DFT results

| Formula | System | Functional | Remark | Result |
|---|---|---|---|---|
| 1 Zr_Mg + 2 Li_Mg in 16-formula-unit rock-salt MgO | lowest arrangement found, stress-free, space group Cm | r2SCAN+rVV10 | not checked against measurements | effective number of nearest neighbors around Li 5.8; maximum displacement d_max of Li from its ideal site 0.13 Å; avg. bond distance for Zr 2.085 Å; shortest bond distance involving zirconium 2.044 Å; effective number of nearest neighbors around Zr 6; maximum displacement d_max of Zr from its ideal site 0.05 Å |
| 1 Sc_Mg + 1 Li_Mg in 16-formula-unit rock-salt MgO | lowest arrangement found, stress-free, space group I4/mmm | r2SCAN+rVV10 | not checked against measurements | effective number of nearest neighbors around Li 6; maximum displacement d_max of Li from its ideal site 0.00 Å; avg. bond distance for Sc 2.087 Å; shortest bond distance involving scandium 2.069 Å; effective number of nearest neighbors around Sc 6; maximum displacement d_max of Sc from its ideal site 0.00 Å |